Calculated properties

Within mBEEF, a substitutional antimony impurity at the tellurium site (Sb_Te) (site 3 of 4) in NbMo₂Se₂Te₄ in P3m1 (1 in 16) (remark: doubtful: it includes the strain energy of another functional's geometry) is found to have a substitution energy of 1.18 eV.
Within GGA-PBEsol, a substitutional selenium impurity at the oxygen site (Se_O) (6-fold site) in cesium sodium titanium oxide (CsNaTiO₃) in Cmcm (1 in 24) is found to have a substitution energy of 3.41 eV.
Within MS1, a substitutional phosphorus impurity at the arsenic site (P_As) in strontium arsenide (Sr₂As) in I4/mmm (1 in 10) (remark: doubtful: it includes the strain energy of another functional's geometry) is found to have a substitution energy of 0.21 eV.
A substitutional cobalt impurity at the iron site (Co_Fe) in lithium iron aluminum oxide (LiFeAl₂O₆) in C2/m (1 in 5) was studied in r²SCAN (remark: not the ground state; doubtful: the cell isn't fully relaxed), where its substitution energy equals 1.72 eV.